Calculated properties

non-crystalline InGaZnO₄, Zn atom (bonded to 4 O; to 5 O without the defect; 1.90 Å from the defect) at an O vacancy (charge 0; the missing O was bonded to 1 In and 3 Zn; nearest metals Zn at 1.7 Å, Zn at 1.9 Å, In at 2.0 Å, Zn at 2.5 Å and Ga at 3.5 Å); HSE06 on r2SCAN geometries (remark: such values missed their lab check; a learned potential made the glass; it may ionize in a larger cell); quadrupole coupling C_Q of ⁶⁷Zn: 30.4 MHz